Task: estimate the r²SCAN result for an O atom (bonded to 1 Ga and 3 Zn; 3.94 Å from the defect) at an O vacancy holding one H (charge +1; as H on metal; the missing O was bonded to 1 In, 1 Ga and 1 Zn; nearest metals Ga at 1.7 Å, Zn at 2.0 Å, In at 2.3 Å, Ga at 2.8 Å and Ga at 3.3 Å) in low-density a-InGaZnO<sub>4</sub> (ρ = 5.53 g/cm³) (remark: such values missed their lab check; a learned potential made the glass; includes a lasting rearrangement of the glass).
Answer: ¹⁷O C_Q -4.07 MHz and EFG tensor asymmetry 0.55

Task: estimate the HSE06 on r2SCAN geometries result for an O atom (bonded to 2 In and 1 Ga at 1.90 to 2.13 Å) in In-Ga-Zn oxide (amorphous, 3:1:1 metal atomic ratio) (pristine, quenched model 2) (remark: such values missed their lab check; a learned potential made the glass).
Answer: ¹⁷O C_Q 6.12 MHz

Q: What does r2SCAN with semicore states give for an O atom (bonded to 1 In and 2 Zn at 1.88 to 2.12 Å) in amorphous In-Zn oxide (In:Zn = 1:2) (defect-free, quenched sample 2) (remark: such values missed their lab check; a learned potential made the glass)?
A: The ¹⁷O C_Q is 3.74 MHz.

Task: estimate the LAK on r2SCAN geometries result for an O atom (bonded to 1 In and 2 Ga; 2.90 Å from the defect) at interstitial H (charge +1; as a hydroxyl; nearest metals In at 2.6 Å, Ga at 2.8 Å, In at 2.8 Å, Ga at 3.0 Å and Ga at 3.0 Å) in amorphous In-Ga oxide (In:Ga = 1:1) (remark: such values missed their lab check; a learned potential made the glass).
Answer: ¹⁷O C_Q 5.39 MHz